DFT results

InGa2AlSb4 (Pmm2), Te_Sb defect (next to 2 Ga and 2 In), 1 out of 16 / optB88-vdW (remark: doubtful: it includes the strain energy of another functional's geometry) / substitutional energy: -0.01 eV
HfZrTiS6 (R3), sheet, 1-layer slab / LDA / m_e*: 0.52 m_0
(010)-oriented MgCdSe2 surface (Pmn21), film thickness 8.5 Å / GGA-PBE / ionization energy: 6.12 eV
HfZrSe4 (P2/c), sheet, N = 2 layers / rSCAN / electron affinity: 5.16 eV